crystal & case & method & remark & E$_{vac}$ − E$_{CBM}$ [eV] \\
\hline
ordered In$_{0.5}$Ga$_{0.5}$Te & 2D form & revPBE & doubtful & 4.0 \\
Hg2PBr & sheet & HSE & doubtful & 3.9 \\
GST124 & 2D form, uniaxially strained in-plane by -0.5%, normal to a shortest lattice vector & HSE06@PBE & doubtful & 4.0 \\
BiSbSTe2 & sheet & revPBE+D3(BJ) & doubtful & 3.8 \\
zirconium molybdate & 2D form, ε$_{biax}$ = +2% in plane & DFT-LDA & - & 5.8 \\
Ga2Ge2S5 & sheet, on the lattice of Sc2Ge2S5 & r²SCAN & - & 5.5 \\
gallium(II) sulfide & 2D form & DFT-LDA & - & 3.6 \\
ZnBi$_{2}$Te$_{4}$ & 2D form & GGA-PBEsol & - & 4.5 \\
GeSSe & 2D form, ε$_{biax}$ = +1% in plane & PBE+D3(BJ)-ATM+SOC & doubtful & 5.9 \\
nickel iodide & 2D form & revPBE & - & 4.8 \\
HfSnS$_{4}$ & 2D form & GGA-PBE & - & 6.3 \\
ZrS2 & sheet & GGA-PBE & - & 5.5 \\
HfSTe & 2D form, ε$_{biax}$ = +0.75% in plane & r²SCAN & doubtful & 5.2 \\
hafnium diselenide & 2D form & PBE+D3(BJ) & - & 5.0 \\
GeBiSbS$_{4}$ & 2D form & r²SCAN & doubtful & 6.0 \\
SnS & sheet & GGA-PBEsol & - & 3.2 \\
germanium selenide & 2D form, ε$_{biax}$ = -3% in plane & DFT-LDA & - & 3.5 \\
indium monotelluride & 2D form, ε$_{biax}$ = -2% in plane & PBE0@PBE & - & 3.3 \\
SnPbBi$_{4}$Te$_{8}$ & 2D form & GGA-PBEsol & doubtful & 5.1 \\
ordered MoS$_{0.5}$Se$_{1.5}$ & 2D form & r²SCAN & doubtful & 4.3 \\
ordered W$_{0.5}$Mo$_{0.5}$SSe & 2D form, ε$_{biax}$ = +3.2% in plane & HSE & doubtful & 4.2 \\
BiSbS$_{3}$ & 2D form, ε$_{biax}$ = -0.8% in plane & HSE06@PBE & doubtful & 5.0 \\
Bi3AsSe6 & sheet & PBE0@PBE & doubtful & 4.7 \\
molybdenum diselenide & 2D form & optB86b-vdW & - & 4.0 \\